[r2SCAN+rVV10] TeSe2 (space group C2) (remark: doubtful: it includes the strain energy of another functional's geometry): alloy formation energy referenced to the P3121 phases of selenium and tellurium = -14.07 meV per atom